Computed values

ωB97X-D3(BJ) run on gaseous ZnH(NH2)⁻, doublet, anion of: amidohydridozinc (remark: more diffuse functions might bind the anion more; the ion is at best metastable) finished: centre-to-ligand Zn–H distance = 1.608 Å, Zn–N distance = 1.909 Å, hydrogen–zinc–nitrogen angle = 134 degrees
ωB97X-D3(BJ) run on gaseous ZnH(NiPr2), name: (diisopropylamido)hydridozinc finished: centre-to-ligand Zn–H distance = 1.528 Å, Zn–N distance = 1.826 Å, hydrogen–zinc–nitrogen angle = 180 degrees
PBE0-D3(BJ) run on gaseous [ZnH(OMe)]2 finished: Zn-L bond length (L bound through H) = 1.517 Å, Zn-L bond length (L bound through O) = 1.937 Å, intrinsic atomic orbital (IAO) charge of the central Zn atom = 1.25 e, Q_Bader of the central Zn = 1.01 e, M–M distance, where M is the central atom = 2.958 Å
ωB97X-D3(BJ) run on gaseous ZnH(OiPr), name: hydrido(isopropoxo)zinc finished: centre-to-ligand Zn–H distance = 1.517 Å, Zn–O distance = 1.777 Å, hydrogen–zinc–oxygen angle = 175 degrees